Computed values

The V$_{Zn}$–S$_{O}$ center in zinc monoxide (charge +1, spin 1/2, about C1 symmetry, nucleus: Zn with 4 O at 1.94 to 1.98 Å, 3.57 Å from the atom with the most spin) was studied in PBEsol on HSE06 geometries (remark: the sign means little, as η is near 1), where its zinc-67 nuclear quadrupole coupling constant (NQCC) equals -4.09 MHz.